{"compound": "Fe5Ni6Al", "space_group": "Immm", "method": "TM", "magnetic moment [μB/atom]": 1.33}
{"compound": "tetragonal Ti4MoCu3", "space_group": "P4/mmm", "method": "SCAN+rVV10", "magnetic moment [μB/atom]": 0.28}
{"compound": "tetragonal CoRh6Pt", "space_group": "P4/mmm", "method": "HISS", "magnetic moment [μB/atom]": 0.48}
{"compound": "orthorhombic PtCoNi2Al4", "space_group": "Amm2", "method": "DFT-PBEsol", "magnetic moment [μB/atom]": 0.05}
{"compound": "monoclinic Au2Co2TeO6", "space_group": "C2/m", "system": "+1.5% equibiaxial strain in (010)", "method": "optB86b-vdW+SOC", "magnetic moment [μB/atom]": 0.54}
{"compound": "tetragonal MnBiNO", "space_group": "P4/nmm", "system": "under 12 GPa", "method": "DFT (r2SCAN)", "magnetic moment [μB/atom]": 0.79}
{"compound": "cubic IrNi7", "space_group": "Fm-3m", "system": "+3% strain along [001], no Poisson relaxation", "method": "DFT-PBEsol", "magnetic moment [μB/atom]": 0.55}
{"compound": "rhombohedral FeBi6O12", "space_group": "R-3", "method": "DFT (r2SCAN)", "magnetic moment [μB/atom]": 0.19}
{"compound": "ZnMn2SnO6", "space_group": "R3", "system": "spins alternating (0001) planes", "method": "LC-ωPBE", "magnetic moment [μB/atom]": 0.20}
{"compound": "Pd9NiAg2", "space_group": "P4/mmm", "system": "-2% biaxial strain in the (001) plane", "method": "DFT (r2SCAN)", "remark": "doubtful: the k-mesh, or the interpolation on it, may be too coarse", "magnetic moment [μB/atom]": 0.24}
{"compound": "tetragonal Co2CuIn2", "space_group": "I4/mmm", "system": "under uniaxial strain of -1.2% in the [100] direction", "method": "DFT (r2SCAN)", "magnetic moment [μB/atom]": 0.70}
{"compound": "RuFe2ZnC", "space_group": "P4/mmm", "system": "at 15 GPa", "method": "DFT (r2SCAN)", "magnetic moment [μB/atom]": 0.84}